First-principles data

Rh4Zn3Sb (I4/mmm), (100) surface, 10.8 Å film by MS0 => density of states within about 0.2 eV of the Fermi level 0.448 states/eV per atom
tetragonal S<sub>2</sub>V<sub>3</sub> (I4/mmm), 2D slab, N = 2 layers by r²SCAN+D3(BJ) => density of states within about 0.2 eV of the Fermi level 0.594 states/eV per atom
tetragonal Hf<sub>4</sub>In<sub>5</sub>Mg(101) (P4/mmm), 12.2 Å thick by HSE => density of states within about 0.2 eV of the Fermi level 0.547 states/eV per atom
monoclinic AgBrCl (P2<sub>1</sub>/m) by r²SCAN+D4 => density of states within about 0.2 eV of the Fermi level 0.738 states/eV per atom
rhombohedral AsBa<sub>2</sub>GaPt<sub>6</sub>(11-20) (R-3m), 13.4 Å thick by GGA-PBEsol => density of states within about 0.2 eV of the Fermi level 0.427 states/eV per atom
rhombohedral Cu<sub>2</sub>Mg<sub>4</sub>Ni(0001) (R-3m), 14.0 Å thick by HISS => density of states within about 0.2 eV of the Fermi level 0.371 states/eV per atom
tetragonal AuPtTi(110) (P4/nmm), 9.5 Å thick by HSE (remark: doubtful) => density of states within about 0.2 eV of the Fermi level 0.447 states/eV per atom
hexagonal AlSiY(10-10) (P-62m), 12.1 Å thick by r²SCAN+SOC => density of states within about 0.2 eV of the Fermi level 0.581 states/eV per atom
orthorhombic TiV<sub>5</sub>(100) (Cmmm), 6.4 Å thick by DFT-LDA => density of states within about 0.2 eV of the Fermi level 1.722 states/eV per atom
tetragonal RhTi<sub>2</sub>W (P4/mmm) by r²SCAN => density of states within about 0.2 eV of the Fermi level 0.613 states/eV per atom, mean Fermi velocity 4.223 10⁵ m/s
rhombohedral Ca<sub>2</sub>Pd<sub>6</sub>Si (R-3m) by HSE => density of states within about 0.2 eV of the Fermi level 0.214 states/eV per atom
orthorhombic Mn<sub>2</sub>NiPt<sub>6</sub>(010) (Fmmm), 11.3 Å thick by GGA-PBEsol (remark: not the ground state) => density of states within about 0.2 eV of the Fermi level 1.106 states/eV per atom, spin polarisation near the Fermi level 28.66 %, largest spin moment on one atom 3.313 μB
RhYZn, thin (10-10)-oriented layer, ~12 Å thick, indexed on the ordered crystal's axes, outermost Rh replaced by Ir by HSE => density of states within about 0.2 eV of the Fermi level 0.280 states/eV per atom
cubic FeRhTaZn (F-43m) by r²SCAN => density of states within about 0.2 eV of the Fermi level 0.142 states/eV per atom
tetragonal Ni<sub>3</sub>Ti<sub>5</sub>(110) (P4/mmm), 8.4 Å thick by r²SCAN+rVV10 => density of states within about 0.2 eV of the Fermi level 1.011 states/eV per atom
tetragonal BaPd<sub>2</sub>Sb<sub>2</sub> (P4/nmm) by r²SCAN => density of states within about 0.2 eV of the Fermi level 0.509 states/eV per atom
InPd, thin (001)-oriented layer, ~10 Å thick, outermost In replaced by Al by r²SCAN => density of states within about 0.2 eV of the Fermi level 0.277 states/eV per atom
Hf3NbCN2 (I4mm), (100) surface, 11.2 Å film by GGA-PBEsol => density of states within about 0.2 eV of the Fermi level 0.448 states/eV per atom
tetragonal CoFeRh<sub>2</sub> (I-4m2) by r²SCAN => density of states within about 0.2 eV of the Fermi level 1.057 states/eV per atom, mean Fermi velocity 2.622 10⁵ m/s, spin polarisation near the Fermi level 5.72 %, largest spin moment on one atom 3.085 μB
orthorhombic Si<sub>6</sub>VW<sub>2</sub>(001) (C222), 12.9 Å thick by r²SCAN+SOC => density of states within about 0.2 eV of the Fermi level 0.411 states/eV per atom
In<sub>2</sub>Sc<sub>3</sub>Se<sub>6</sub>, thin (010)-oriented layer, slab thickness of about 12 Å, surface indexed in the ordered cell by HSE => density of states within about 0.2 eV of the Fermi level 0.182 states/eV per atom
rhombohedral La<sub>2</sub>ScY(11-20) (R3m), 7.0 Å thick by r²SCAN => density of states within about 0.2 eV of the Fermi level 1.554 states/eV per atom
Ni7As2Te (I4/mmm) by HSE => density of states within about 0.2 eV of the Fermi level 0.416 states/eV per atom
monoclinic AuPd<sub>2</sub>Pt(11-20) (C2/m), 4.2 Å thick by vdW-DF2 => density of states within about 0.2 eV of the Fermi level 2.058 states/eV per atom